{"compound": "Ni4TlYb", "space_group": "F-43m, No. 216", "method": "r²SCAN", "ytterbium 5d occupation number per atom": 2.5, "normalized first moment of the occupied Yb 5d projected density of states about E_F [eV]": -3.40, "ytterbium 4f occupation number per atom": 13.6, "normalized first moment of the occupied Yb 4f projected density of states about E_F [eV]": -0.33, "nickel 3d occupation number per atom": 8.9, "normalized first moment of the occupied Ni 3d projected density of states about E_F [eV]": -1.72}
{"compound": "Ca2Cu2Zn15", "space_group": "R-3m, No. 166", "method": "r²SCAN", "Ca-3d N(E_F) per eV per Ca atom": 0.65, "Cu-3d N(E_F) per eV per Cu atom": 0.081, "Zn-3d N(E_F) per eV per Zn atom": 0.008}
{"compound": "AlPtYb", "space_group": "Pnma, No. 62", "method": "r²SCAN", "DOS at the Fermi level [per eV per atom]": 0.93}
{"compound": "Na2Li2NiTeO6", "space_group": "C2", "method": "r2SCAN+U", "nickel 3d occupation number per atom": 8.2, "Ni 3d-band center vs. VBM (occupied states) [eV]": -2.49, "tellurium 5s occupation number per atom": 0.7, "Te 5s-band center vs. VBM (occupied states) [eV]": -9.25, "tellurium 5p occupation number per atom": 1.3, "Te 5p-band center vs. VBM (occupied states) [eV]": -5.35}
{"compound": "Ti3S", "space_group": "I-4", "method": "r²SCAN", "heat of formation [eV atom⁻¹]": -0.90}
{"compound": "Ge2LiSr", "space_group": "Pnma, No. 62", "method": "r²SCAN", "elastic stiffness constant C44 [GPa]": 25.4, "elastic stiffness constant C55 [GPa]": 23.6, "elastic stiffness constant C66 [GPa]": 39.7}
{"compound": "CeGe2Ir2", "space_group": "P4/nmm, No. 129", "method": "r²SCAN", "elastic stiffness constant C11 [GPa]": 238, "elastic stiffness constant C12 [GPa]": 107, "elastic stiffness constant C13 [GPa]": 123, "elastic stiffness constant C33 [GPa]": 250, "elastic stiffness constant C44 [GPa]": 65.0, "elastic stiffness constant C66 [GPa]": 54.2}
{"compound": "monoclinic Cr3Te4", "method": "r2SCAN+rVV10", "elastic stiffness constant C46 [GPa]": 2.9}
{"compound": "IrPtRhTa", "space_group": "Pmmm, No. 47", "method": "r²SCAN", "elastic stiffness constant C11 [GPa]": 478, "elastic stiffness constant C12 [GPa]": 231, "elastic stiffness constant C13 [GPa]": 225, "elastic stiffness constant C22 [GPa]": 481, "elastic stiffness constant C23 [GPa]": 217, "elastic stiffness constant C33 [GPa]": 478}
{"compound": "Cu2GaIr", "space_group": "F-43m, No. 216", "method": "r²SCAN", "unscreened plasma energy of the conduction electrons [eV]": 6.82, "lowest plasmon energy [eV]": 15.19, "localised surface plasmon Q factor (−ε_1/ε_2) for 633 nm light": 0.41, "total solar absorptance of an opaque surface [%]": 33, "visible light transmittance of a 10 nm film [%]": 30, "avg. Im ε_inter for λ from 800 to 2500 nm": 23}
{"compound": "Ga2TeY2", "space_group": "R-3m, No. 166", "method": "r²SCAN", "mean Bader atomic volume of yttrium [Å^3]": 16.9, "mean Bader atomic volume of gallium [Å^3]": 24.1, "mean Bader atomic volume of tellurium [Å^3]": 40.0}
{"compound": "CdSnGeO5", "space_group": "C2/c", "method": "r²SCAN", "E above hull [meV per atom]": 4, "cohesive energy (E_coh) [eV atom⁻¹]": 4.53, "D_calc [g/cc]": 6.25, "formation enthalpy with spin-orbit coupling [eV atom⁻¹]": -1.721}
{"compound": "half-Heusler PtSnU", "method": "r²SCAN", "reflectance at 450 nm [%]": 37, "reflectance at 550 nm [%]": 44, "reflectance at 633 nm [%]": 48, "reflectance at 650 nm [%]": 49}
{"compound": "B3MoTa", "space_group": "Cmcm, No. 63", "method": "r²SCAN", "reflectance at 450 nm [%]": 53, "reflectance at 550 nm [%]": 66, "reflectance at 633 nm [%]": 69, "reflectance at 650 nm [%]": 69}
{"compound": "Y3Pd4Ga4", "space_group": "Immm", "method": "r²SCAN", "bulk modulus B_0 [GPa]": 108}
{"compound": "GaNi5Pt6", "space_group": "Immm, No. 71", "method": "r²SCAN", "magnitude of the Pt spin magnetic moment with spin-orbit coupling [Bohr magnetons]": 0.29, "total spin moment (SOC included) [μB per formula unit]": 6.13}
{"compound": "Ce5Li5N12Si4", "space_group": "P-4b2, No. 117", "method": "r²SCAN", "onset of opposite-spin states below the top of the valence band [eV]": 2.42, "energy of the other spin channel's band edge above the conduction band minimum [eV]": 0.24}
{"compound": "BiO6ScZn2", "space_group": "R3, No. 146", "method": "r²SCAN", "electron effective mass m* [mₑ]": 0.39}
{"compound": "NaVI4", "space_group": "P-1", "method": "r2SCAN+U+rVV10", "nearest-neighbour V–I distance [Å]": 2.76, "nearest-neighbour Na–I distance [Å]": 3.10}
{"compound": "GaTe4Zr2", "space_group": "P2/m, No. 10", "method": "r2SCAN+rVV10", "interband ε_2 at 3 eV": 8.0, "interband ε_2 at 5 eV": 9.8}
{"compound": "PON (phosphoryl nitride)", "space_group": "P1, No. 1", "method": "r²SCAN", "m_e* (9° from [1−10]) [mₑ]": 0.74, "m_e* (11° from [10−1]) [mₑ]": 0.88, "m_e* (28° from [111]) [mₑ]": 0.96}
{"compound": "Ge4Ir2Sr3", "space_group": "C2/m, No. 12", "method": "r²SCAN", "real part of the dielectric constant at a wavelength of 633 nm": 3.5, "imaginary part of the dielectric function at 633 nm": 11}
{"compound": "CaEuO7P2", "space_group": "P-1, No. 2", "method": "HSE06", "calculated minimum vertical gap between the valence and conduction bands [eV]": 3.24}
{"compound": "Nb2CrIr9", "space_group": "P4/mmm", "method": "r²SCAN", "mean Bader atomic volume of niobium [Å^3]": 10.9, "mean Bader atomic volume of chromium [Å^3]": 9.0, "mean Bader atomic volume of iridium [Å^3]": 15.9}
{"compound": "C12Cl10S2", "space_group": "C2/c, No. 15", "method": "r2SCAN+rVV10", "energy separation ΔE to the next valence band [eV]": 0.00}
{"compound": "Ba6O8Pu", "space_group": "Fm-3m, No. 225", "method": "r²SCAN", "electron effective mass m* [mₑ]": 3.90}
{"compound": "Ca5N6Si2", "space_group": "C2/m, No. 12", "method": "r²SCAN", "electron density-of-states effective mass [mₑ]": 1.9, "effective density of states for electrons at T = 300 K [cm^-3]": 6.8e+19, "E_CB2 − E_CB1 [eV]": 0.08, "hole eff. mass [mₑ]": 1.7, "hole density-of-states effective mass [mₑ]": 3.0, "effective density of states in the valence band at 300 K [cm^-3]": 1.3e+20}
{"compound": "AuCa2Zn5", "space_group": "Cmcm, No. 63", "method": "r²SCAN", "mean Bader atomic volume of calcium [Å^3]": 14.2, "mean Bader atomic volume of gold [Å^3]": 33.4, "mean Bader atomic volume of zinc [Å^3]": 19.0}
{"compound": "Br6Hg2Rb2U", "space_group": "C2/m, No. 12", "method": "r2SCAN+rVV10", "nearest-neighbour U–Br distance [Å]": 2.78, "nearest-neighbour Rb–Br distance [Å]": 3.42, "nearest-neighbour Hg–Br distance [Å]": 3.52}
{"compound": "MgPd3Sb2", "space_group": "C2/m, No. 12", "method": "r²SCAN", "DOS at the Fermi level [per eV per atom]": 0.37}
{"compound": "B6HfNb2", "space_group": "P6/mmm, No. 191", "method": "r²SCAN", "DOS at the Fermi level [per eV per atom]": 0.25}
{"compound": "Li2Pt(OH)6 (lithium hexahydroxyplatinate)", "space_group": "P-3, No. 147", "method": "r2SCAN+rVV10 shifted to the HSE06 gap", "ordinary refractive index at 589 nm": 1.89, "n (E ∥ c, λ = 589 nm)": 1.90}